Simulation summary

Task: estimate the r²SCAN result for lanthanum interstitial in amorphous Hf41Si11N48 (relaxed from the largest voids, mean over sites) (remark: a learned potential made the glass).
Answer: Bader partial charge of lanthanum at rest, not at the saddle point 1.59 e, Bader atomic volume of La in the relaxed resting position 19.7 Å3, μ(La) at the equilibrium site 0 μ_B and nearest-neighbor distance of La in the relaxed structure 2.44 Å

Task: estimate the r2SCAN+rVV10//rev-vdW-DF2 result for SiH3CH3 on Si-terminated CoSi2(111) with a preadsorbed CO density of 3.6 × 10¹⁴ cm⁻² (1.12 nm² cell) (remark: the same calculation in rev-vdW-DF2 missed its lab check on clean surfaces).
Answer: ΔE_ads (negative for stable adsorption) -0.36 eV and ΔΔE_ads vs. clean surface (positive = weaker binding) -0.08 eV